DFT results

According to HISS, V_O with added F near the a-HfO2/a-InGaZn4O7 interface (0.9 Å into the amorphous InGaZn4O7 from interface 2) (remark: one site in one model; shallow levels aren't counted) has a stable charge across the gap of amorphous InGaZn4O7 of 1 e. According to TASK, interstitial hydrogen near the interface between amorphous Al2O3 and the underlying amorphous InGaZn4O7 (1.5 Å into the amorphous Al2O3 from interface 2, bonded to 1 O at charge +1, bonded to 2 Al at charge -1) (remark: one site in one model; shallow levels aren't counted; its depth differs with its charge) has a stable charge across the gap of amorphous InGaZn4O7 of 1 e.